Computed values

At the DFT (r2SCAN) level, orthorhombic MgCaSi₂ (space group Pnma, No. 62) shows an elastic constant (C44) of 36.0 GPa, an elastic constant (C55) of 42.3 GPa and an elastic constant (C66) of 45.2 GPa.
According to DFT (r2SCAN), Ba4YPt3O12 (space group C2/m) has an elastic constant (C11) of 165 GPa, an elastic constant (C12) of 65.0 GPa, an elastic constant (C13) of 81.2 GPa, an elastic constant (C22) of 169 GPa, an elastic constant (C23) of 79.3 GPa and an elastic constant (C33) of 216 GPa.
At the DFT (r2SCAN) level, NbFeAl (space group Imma) shows an elastic constant (C44) of 119 GPa, an elastic constant (C55) of 98.6 GPa and an elastic constant (C66) of 96.9 GPa.
According to DFT (r2SCAN), Rh3Pt3Sn2 (space group Pmmm) has an elastic constant (C44) of 112 GPa, an elastic constant (C55) of 115 GPa and an elastic constant (C66) of 111 GPa.
According to DFT (r2SCAN), hexagonal SnV₄C₂As (space group P-6m2, No. 187) has an elastic constant (C11) of 297 GPa, an elastic constant (C12) of 102 GPa, an elastic constant (C13) of 106 GPa, an elastic constant (C33) of 304 GPa and an elastic constant (C44) of 91.5 GPa.
According to DFT (r2SCAN), orthorhombic Ni₃P (space group Pnma, No. 62) has an elastic constant (C11) of 281 GPa, an elastic constant (C12) of 173 GPa, an elastic constant (C13) of 195 GPa, an elastic constant (C22) of 344 GPa, an elastic constant (C23) of 157 GPa and an elastic constant (C33) of 269 GPa.
At the DFT (r2SCAN) level, Nb3V2W3 (space group Immm) shows an elastic constant (C11) of 376 GPa, an elastic constant (C12) of 148 GPa, an elastic constant (C13) of 156 GPa, an elastic constant (C22) of 345 GPa, an elastic constant (C23) of 180 GPa and an elastic constant (C33) of 338 GPa.
According to r²SCAN+U, Sr2MnPdO6 (space group R-3) has an elastic constant (C11) of 259 GPa, an elastic constant (C12) of 141 GPa, an elastic constant (C13) of 105 GPa, an elastic constant (C33) of 262 GPa, an elastic constant (C44) of 73.4 GPa and an elastic constant (C14) of 18.9 GPa.
According to DFT (r2SCAN), SrLa5Ag6 (space group Cmmm) has an elastic constant (C11) of 78.5 GPa, an elastic constant (C12) of 34.7 GPa, an elastic constant (C13) of 40.5 GPa, an elastic constant (C22) of 77.5 GPa, an elastic constant (C23) of 40.0 GPa and an elastic constant (C33) of 69.5 GPa.
At the r²SCAN+rVV10 level, monoclinic C₁₄H₂₀CoSi₂ (space group P2₁, No. 4) shows an elastic constant (C44) of 4.7 GPa, an elastic constant (C55) of 5.0 GPa, an elastic constant (C66) of 8.8 GPa, an elastic constant (C15) of -1.0 GPa, an elastic constant (C25) of 0.5 GPa and an elastic constant (C35) of 0.5 GPa.
According to DFT (r2SCAN), monoclinic Pd₆Sr₂Sb (space group C2/m, No. 12) has an elastic constant (C46) of -8.0 GPa.
At the DFT (r2SCAN) level, monoclinic Ba₂Sb₂O₅ (space group P2₁/c, No. 14) shows an elastic constant (C44) of 32.9 GPa, an elastic constant (C55) of 23.1 GPa, an elastic constant (C66) of 19.7 GPa, an elastic constant (C15) of -9.4 GPa, an elastic constant (C25) of -11.9 GPa and an elastic constant (C35) of -17.2 GPa.
According to DFT (r2SCAN), monoclinic CaPO₃ (space group P2₁/c, No. 14) has an elastic constant (C44) of 16.9 GPa, an elastic constant (C55) of 34.7 GPa, an elastic constant (C66) of 19.3 GPa, an elastic constant (C15) of 0.4 GPa, an elastic constant (C25) of -3.5 GPa and an elastic constant (C35) of -6.1 GPa.
At the DFT (r2SCAN) level, K2ZrSi3O9·H2O (space group P212121) shows an elastic constant (C11) of 96.0 GPa, an elastic constant (C12) of 16.3 GPa, an elastic constant (C13) of 24.6 GPa, an elastic constant (C22) of 80.0 GPa, an elastic constant (C23) of 18.9 GPa and an elastic constant (C33) of 144 GPa.
According to DFT (r2SCAN), MgSnF6 (space group R-3) has an elastic constant (C11) of 53.6 GPa, an elastic constant (C12) of -19.6 GPa, an elastic constant (C13) of 21.6 GPa, an elastic constant (C33) of 88.2 GPa, an elastic constant (C44) of 47.8 GPa and an elastic constant (C14) of -21.6 GPa.
At the DFT (r2SCAN) level, ZrPdCuGa (space group F-43m) shows an elastic constant (C11) of 166 GPa, an elastic constant (C12) of 145 GPa and an elastic constant (C44) of 48.5 GPa.
According to DFT (r2SCAN), orthorhombic Pt₂Mg₅Ca (space group Immm, No. 71) has an elastic constant (C11) of 76.3 GPa, an elastic constant (C12) of 38.4 GPa, an elastic constant (C13) of 42.8 GPa, an elastic constant (C22) of 116 GPa, an elastic constant (C23) of 34.4 GPa and an elastic constant (C33) of 74.4 GPa.
According to r²SCAN+U+rVV10, RbTiBr3 (space group P-1) has an elastic constant (C11) of 37.8 GPa, an elastic constant (C12) of 10.4 GPa, an elastic constant (C13) of 10.1 GPa, an elastic constant (C22) of 33.9 GPa, an elastic constant (C23) of 12.8 GPa and an elastic constant (C33) of 34.0 GPa.
At the DFT (r2SCAN) level, orthorhombic Ga₃LaGe (space group Cmcm, No. 63) (remark: elastically unstable) shows an elastic constant (C44) of -30.5 GPa, an elastic constant (C55) of -0.3 GPa and an elastic constant (C66) of 11.2 GPa.
At the DFT (r2SCAN) level, orthorhombic AuSrBaSi₃ (space group Fmmm, No. 69) shows an elastic constant (C44) of 31.7 GPa, an elastic constant (C55) of 62.6 GPa and an elastic constant (C66) of 39.5 GPa.
At the DFT (r2SCAN) level, monoclinic Pd₂Ni (space group C2/m, No. 12) shows an elastic constant (C44) of 68.5 GPa, an elastic constant (C55) of 79.6 GPa, an elastic constant (C66) of 54.1 GPa, an elastic constant (C15) of -29.7 GPa, an elastic constant (C25) of 8.3 GPa and an elastic constant (C35) of 18.8 GPa.
According to DFT (r2SCAN), orthorhombic Pd₃Ni₃Fe₂ (space group Pmmm, No. 47) has an elastic constant (C11) of 265 GPa, an elastic constant (C12) of 160 GPa, an elastic constant (C13) of 159 GPa, an elastic constant (C22) of 272 GPa, an elastic constant (C23) of 155 GPa and an elastic constant (C33) of 264 GPa.
According to DFT (r2SCAN), Y6SnP2Se3 (space group C2/m) has an elastic constant (C44) of 74.4 GPa, an elastic constant (C55) of 42.9 GPa, an elastic constant (C66) of 39.2 GPa, an elastic constant (C15) of 17.2 GPa, an elastic constant (C25) of -7.9 GPa and an elastic constant (C35) of -5.9 GPa.
According to DFT (r2SCAN), trigonal Au₂Pt (space group P-3m1, No. 164) has an elastic constant (C11) of 266 GPa, an elastic constant (C12) of 158 GPa, an elastic constant (C13) of 157 GPa, an elastic constant (C33) of 247 GPa, an elastic constant (C44) of 23.3 GPa and an elastic constant (C14) of -9.7 GPa.